bare Cu(111), ordered monolayer of the carboxylic acid C13H10O2 (R-COOH → RCOO* + ½ H2, R = biphenyl-4-yl), 5.21 molecules per nm², 2 per cell | BEEF-vdW on rev-vdW-DF2 geometries (remark: this kind of calculation missed its lab check; such changes were mostly too negative) | work function change upon coating -1.62 eV